Simulation summary

| formula | space group | functional | calculated E_gap [eV] |
|---|---|---|---|
| rhombohedral nickel tin fluoride (NiSnF6) | R-3 | PBEsol+DMFT | 6.0 |